Simulation summary

crystal & space group & system & method & remark & result \\
\hline
O vacancy in W(110)/m-HfO2(010)/W(110) with Δn_O = +5.6 nm⁻² & - & within the monoclinic HfO2 layer, d = 4.6 Å from the electrode's outermost plane, interface 2, 3 Hf neighbours, 9.4×10¹³ cm^-2 & LAK & one site in one model; not checked against measurements & defect formation energy at the electrode Fermi level, referenced to O2 molecules 6.31 eV; scavenging energy for moving this site's O to an interstitial site inside the electrode (negative = favourable) 6.96 eV; interface segregation energy of O from this site, nearer interface (negative if favourable) 2.47 eV \\
SiC & F-43m & interstitial H at the intrinsic stacking fault on (111), charge +1 & PBEsol on rescaled r2SCAN geometries (VASP) & not checked against measurements; uncertain by about 0.01 eV from the potential step across the fault & minimum segregation energy over sites in the planar fault, for the side of the polar fault on which the defect has the lower energy, negative if bound to the fault 0.031 eV; dopant segregation energy at the most favorable site near the fault, taken from the side of the polar fault with the lower dopant energy, negative values meaning segregation is favored 0.002 eV \\
iridium (Ir) & Fm-3m, no. 225 & freestanding 0.77-nm-thick (100)-oriented thin film, 4 atomic planes, ordered array of 6.7 O adatoms per nm² on the upper surface & r2SCAN & - & geometry-optimised interlayer separation (layers 1 and 2 from the top) 1.911 Å; geometry-optimised interlayer separation (layers 2 and 3 from the top) 1.945 Å; geometry-optimised interlayer separation (layers 3 and 4 from the top) 1.822 Å \\
reaction MoCp(CO)2(NO)* → MoCp(CO)(NO)* + CO* on Mo(110) precovered with 11.4 O per nm² & - & in-plane cell area 1.75 nm² & r2SCAN+rVV10//rev-vdW-DF2 & the same calculation in rev-vdW-DF2 missed its lab check on clean surfaces' barriers; the layer has a lower arrangement that the search missed; the barrier may be too high, as the path starts above the reactants' lowest state; the layer rearranges into a higher form than its reference, and a lower one may exist; the clean surface's cell may differ in width & transition-state energy relative to that on the clean surface, both referenced to the gas phase 3.77 eV \\
CH3CH2C(ads) → CH3CHC(ads) + H(ads) on Al-terminated γ-TiAl(110) & - & - & optB88-vdW//rev-vdW-DF2 & the same calculation in rev-vdW-DF2 missed its lab check & activation energy (Ea) relative to the adsorbed reactant state 0.98 eV \\
AlN(10-10), with one OH on each top Al and one H on each top N, after adsorbing 6.5 HCl per nm² & - & surface area of 0.93 nm² per cell & r2SCAN+rVV10 & a rebuilt layer, which a real surface needn't reach; the starting surface has a lower form & average Bader atomic charge before the modification, for lifted surface O bonded to 1 of the added H -1.45 e; mean Bader charge after the modification, lifted surface O bonded to 1 H of the added atoms -1.22 e \\
aqueous-phase [Cu(NH3)3]+ & - & trigonal planar, singlet & B3LYP-D4/C-PCM with no outer waters & - & shortest bond length from Cu to ammonia 2.040 Å; longest bond length from Cu to ammonia 2.090 Å \\
gas-phase ligand-exchange reaction WF6 + SiH2I2 → WF5I + SiH2FI & - & - & PW6B95-D3(BJ)//ωB97X-D3(BJ) & not checked against measurements & Δ‡H at 298 K (singlet PES, referenced to separated reactants) 110.1 kJ mol⁻¹ \\
amorphous-phase Sc2O3 & - & reaction Sc-O + H2O → Sc-OH + H-O of one molecule with one Sc-O bond, at one 2.14 Å bond picked as typical, with the attacked Sc bonded to 6 O, and the leaving O to 4 Sc at angles of 97°, 98° and 118° to the bond, before the molecule comes & r2SCAN+rVV10 & a learned potential made the glass & QTAIM charge of the attacked Sc center 2.07 e; atoms-in-molecules (AIM) net charge of the leaving oxygen -1.37 e \\
germanium-I & - & monovacancy (V(Ge)), charge-state-specific ground-state geometry & r2SCAN & the spin is unsure & lowest eigenvalue of the elastic dipole tensor in charge state 0 (positive for lattice expansion) -13.2 eV; median of the three elastic dipole tensor eigenvalues for the defect with charge 0 (positive when the crystal tends to expand) -13.2 eV; highest principal component of the elastic dipole tensor, P_max (charge state 0, positive for expansion of the host) -0.1 eV \\
β-trisilicon tetranitride & - & Ti interstitial (Ti(i)), charge 0, spin 1, about Ci symmetry, nucleus: Si with 4 N at 1.72 to 1.76 Å, 2.8 Å from the atom with the most spin, mean of 2 alike & HSE06 & this charge is never the stable one; the isotropic part lacks core polarization & Si-29 contact hyperfine constant 3.95 MHz; silicon-29 dipolar hyperfine coupling constant (A∥ − A_iso)/2 -1.10 MHz \\
C substitutional at the Cl site of freestanding single-layer BiOCl & - & - & r2SCAN+rVV10 & the same atoms are lower as another defect; one charge is never the lowest in HSE06 (negative U); such values missed their lab check & E(0/−) - E_VBM 1.89 eV; E_CBM - E(0/−) 1.31 eV; position of the 0/-1 defect transition level relative to E_vac -5.82 eV \\
elementary step *SiH2N(C(CH3)(NCH(CH3)2))(CH(CH3)2) → *SiH2 + *iPr-amd on the Si termination of CoSi2(111) & - & iPr-amd: N,N'-diisopropylacetamidinate & harmonic transition-state theory on optB88-vdW//rev-vdW-DF2 & the same calculation in rev-vdW-DF2 missed its lab check on barriers & log10(kf/s⁻¹) at 200 °C 4.4; log10(kf/s⁻¹) at 300 °C 5.9; log10(kf/s⁻¹) at 400 °C 6.9; log10 of the reverse reaction rate per site in s⁻¹ at unit coverages and 300 °C 6.9 \\
OSiO adsorbed on CsCl-type RuSi(110) with Ru/Si termination & - & - & optB88-vdW//rev-vdW-DF2 & the same calculation in rev-vdW-DF2 missed its lab check; the surface itself rearranges; a pose that displaces a surface atom is lower & formation energy (gas-phase references: H2O, SiH4, H2) -2.02 eV \\
wet-etch step in which HCl in water breaks the Ge-O bond of the GeO2 cluster model GeCl2(OH)-OGeH3 & - & 3 more waters included explicitly, 1 mol dm⁻³ etchant with its components already associated, proceeds associatively & LC-ωPBE-D3(BJ)/SMD//B3LYP-D4 & this method missed its lab check & ΔG‡(25 °C, largest rise from reactants or any earlier minimum) 44.1 kJ mol⁻¹; log₁₀(k_TST/s⁻¹) per bond (25 °C, [preassociated etchant] = 1 M) 5.1 \\
wurtzite gallium mononitride & - & Mn substituting for Ga (Mn(Ga)), S = 5/2 center, net charge -1, symmetry ~C3v & r2SCAN on HSE06 geometries & - & summed spin population Σρ(Ga) 0.13 electrons; summed spin population Σρ(Mn) 4.48 electrons; summed spin population Σρ(N) 0.39 electrons \\
monoclinic HfO2 & P21/c & Ba on Hf's site next to C on O's site, charge +2, at a 3-fold site of O, C1 symmetry & r2SCAN & the structure may be metastable in r2SCAN & interatomic distance d_C–O from the defect C, averaged over 2 adjacent O atoms 1.313 Å; net spin magnetic moment 0 μ_B \\
α-diarsenic tritelluride & C2/m, no. 12 & I substituting for Te (I(Te)), Wyckoff position 4i, 3-fold coordinated by As, average bond length 2.82 Å & r2SCAN+rVV10 & - & nearest-neighbor I-As distance (charge state +1) 2.72 Å; magnitude of the I displacement from its lattice site for defect charge +1 0.08 Å; nearest-neighbor I-As distance (charge state -1) 3.05 Å; magnitude of the I displacement from its lattice site for defect charge -1 0.12 Å \\
Si–N bond rupture upon H3PO4 attack on the silicon nitride model compound Si(NHSiH3)2(NH2)-NHSiH3 in aqueous media & - & associative attack at 1 molar etchant, with 3 more water molecules included explicitly & ωB97M-V/SMD//B3LYP-D4 & this method missed its lab check; ωB97M-V's Si-N barriers are far below those from measured etch rates & ΔE‡_elec(gas) contribution to ΔG‡ (25 °C) 55.4 kJ mol⁻¹; solvation part of ΔG_act (continuum model, T = 25 °C) -44.1 kJ mol⁻¹; ZPE contribution to ΔG‡ at 25 °C 8.4 kJ mol⁻¹; thermal enthalpy contribution to the Gibbs free energy of activation at 25 °C -6.0 kJ mol⁻¹; −TΔS contribution to ΔG‡ at 25 °C 16.2 kJ mol⁻¹ \\
TiF4 adsorbed on α-quartz SiO2(0001) with 9.7 geminal silanols per nm² & - & coverage 0.70 per nm², intact & r2SCAN+rVV10 & - & shortest Ti_ads–O_surf bond distance 2.22 Å; shortest O-H···F hydrogen bond length, from surface H to acceptor F 1.98 Å; largest change in Ti-F bond length on adsorption 0.105 Å \\
amorphous indium gallium zinc oxide with an atomic ratio of In:Ga:Zn = 1:4:1 & - & Ga atom (neighbours O at 1.86, 1.86 and 1.88 Å; H at 1.60 Å; nearest metal Ga at 3.02 Å; 1.6 Å from the defect) at an O vacancy holding two H (charge 0; as two H on metals; the missing O was bonded to 3 Ga; nearest metals Ga at 1.8 Å, Ga at 2.0 Å, Ga at 2.4 Å, Ga at 2.8 Å and Zn at 3.2 Å) & r2SCAN & not checked against measurements; a learned potential made the glass; with the core hole its sign may differ & initial-state Ga 1s core-level binding energy shift relative to the Ga average in the defect-free film 0.18 eV; change in the atom's initial-state Ga 1s binding energy on introducing the defect 0.02 eV \\
F⁻ production by DEA to gas-phase AsF2 with AsF as the neutral fragment & - & - & PBE0-D3(BJ)//ωB97X-D3(BJ) & not checked against measurements & thermodynamic energy threshold E_thr at 0 K 1.26 eV \\
amorphous MoO3 with 4.1 OH/nm² (model of the native oxide on Mo) & - & reaction O-H* + HfCpCl3 → O-Hf(C5H5)Cl2* + HCl (HfCpCl3 = trichloro(cyclopentadienyl)hafnium), A = 1.46 nm² per cell & HSE06-D3(BJ)//r2SCAN+rVV10 & not checked against measurements; one patch of a glass that a learned potential made & ΔE, separated reactants → adsorbed products -0.47 eV; reaction energy from the separated reactants to the separated products 0.10 eV; desorption energy E_des of the gas-phase product 0.57 eV \\
reaction Rh(CH2CHCHCH2)Cp(g) + 1/2 CH3OH(g) → Rh(s) + CH2CHCHCH2(g) + 1/2 HCHO(g) + 5/2 C2H2(g) + 1/2 H2(g) & - & - & r2SCAN+rVV10//rev-vdW-DF2 & this method missed its lab check, putting depositions too far uphill & reaction energy (electronic) 6.17 eV; thermodynamic driving force as ΔG of reaction at 200 °C, each gas at 1 bar 3.39 eV; thermodynamic driving force as ΔG of reaction at 300 °C, each gas at 1 bar 2.89 eV; thermodynamic driving force as ΔG of reaction at 400 °C, each gas at 1 bar 2.39 eV \\